Measurements on In0.5Al0.5N (alloy, wurtzite, P63mc) find an optical gap of 2.56 eV (film, sputtered on sapphire, degenerate n-type 10^20-10^21 cm-3, Burstein-Moss shifted).
Task: estimate the DFT-PBEsol result for ordered In₀.₅Al₀.₅N in P3m1, trigonal.
Answer: calculated smallest valence-to-conduction band gap at the same k-point 0.633 eV

Task: estimate the DFT-HSE06 result for Al₂BP₃ in I4̄m2, tetragonal (under uniaxial strain of +0.5% in the [100] direction).
Answer: calculated smallest valence-to-conduction band gap at the same k-point 1.757 eV